Calculated properties

| Crystal | Space group | System | Theory | Remark | Result |
|---|---|---|---|---|---|
| CdPbF6 | R-3 | +1.5% biaxial strain in the (0001) plane | PET-MAD-S 1.6 (machine-learned potential) | - | lowest optical phonon at the zone centre (negative if imaginary) 97.22 cm⁻¹ |
| rhombohedral Pb2TeI2 | R-3m | - | LDA | without LO-TO splitting | top optical phonon 118 cm⁻¹ |
| monoclinic WTiZr2S8 | C2/m | - | GGA-PBEsol | - | energy of formation -1.25 eV per atom |
| hexagonal CsDyS2 | P6_3/mmc | - | GGA-PBEsol | - | net moment 1.25 μB per atom |
| NaLiAl2O4 | R-3m | 1 + 1 superlattice | r²SCAN | - | hole mass (harmonic mean over directions) 2.103 m_e |
| HfZr3STe7 | P3m1 | - | HISS+SOC | - | density of states within about 0.4 eV of the Fermi level 0.161 states/eV per atom |
| tetragonal Ga4BAs5 | I-4m2 | uniaxial [100] strain of -1% | r²SCAN | without LO-TO splitting | top optical phonon 579 cm⁻¹ |
| orthorhombic HgZn5Te6 | C222 | - | Stillinger-Weber (force field) | - | volume 29.2 Å³ per atom |
| hexagonal InCu | P6_3/mmc | - | rev-vdW-DF2 | without LO-TO splitting | top optical phonon 248 cm⁻¹ |
| tetragonal ZrTiAu | I4mm | - | HSE | doubtful: it includes the strain energy of another functional's geometry | energy of formation -0.39 eV per atom |
| Cs3TeO4Cl | P-43m | - | MACE-MPA-0 (machine-learned potential) | without LO-TO splitting | top optical phonon 714 cm⁻¹ |
| Cd4SnTe5 | Immm | on the lattice of Pb4SnTe5 | PET-OMAD-S (machine-learned potential) | without LO-TO splitting | top optical phonon 91 cm⁻¹ |
| orthorhombic Ta2WMoP4 | Pmm2 | - | TM | - | energy of formation -0.79 eV per atom |
| tetragonal Pd8B3C | P422 | - | LDA | - | density of states within about 0.4 eV of the Fermi level 0.385 states/eV per atom |
| rhombohedral AlPt2Zn2Ga2 | R-3m | - | HSE12s | - | theoretical band gap 0.00 eV |
| monoclinic LaY3O6 | Cm | - | r²SCAN | - | density 5.833 g/cm³; mean distance to the nearest neighbour 2.265 Å; lattice constant a 13.43 Å; lattice constant b 3.678 Å; lattice constant c 6.565 Å; β of the conventional cell 118.2 ° |